Computed values

Cu5LaSi (P3), no spin; r2SCAN; ΔE_f -0.17 eV/atom
MoV2S6 (P63/mmc); r2SCAN+rVV10; ΔE_f -1.03 eV/atom
Sc3InSe4 (P4/mmm); r2SCAN+rVV10; ΔE_f -1.40 eV/atom
Ag5KTe3 (P42/mnm); r2SCAN+rVV10; ΔE_f -0.31 eV/atom
KNa2Sb (P-3m1); HSEsol; ΔE_f -0.51 eV/atom
InPd11Ni4 (I4/mmm); r2SCAN; ΔE_f -0.12 eV/atom
Sr4O6S2 (P1); r2SCAN; ΔE_f -2.54 eV/atom
Bi2TlAsTe2 (P-3m1); r2SCAN+rVV10; ΔE_f -0.21 eV/atom